DFT results

Task: estimate the optB88-vdW//rev-vdW-DF2 result for the reaction iPr-amd* → CH3CH(CH2)NC(CH3)NCH(CH3)CH3* + H* on Al/Co-terminated CoAl(110) (iPr-amd: N,N'-diisopropylacetamidinate) (remark: not checked against measurements).
Answer: energy change of the surface reaction, each species adsorbed on its own -0.59 eV

Task: estimate the r²SCAN+rVV10 result for the etch step *RuO + *O → RuO2(g) (the Ru is an adatom, and takes O from the terrace) on Ru(0001) with 8.9 O per nm² on its terrace (1.01 nm² cell) (remark: not checked against measurements).
Answer: surface reaction energy before product desorption -0.29 eV and ΔE_rxn with the product adsorbed in its lowest-energy form found -0.52 eV